First-principles data

CaMgInZn3 (space group No. 139)
functional: LDA
remark: doubtful: it includes the strain energy of another functional's geometry
energy of mixing from CaMg2Zn3 and CaIn2Zn3 in the P4/mmm structure: -13.35 meV/atom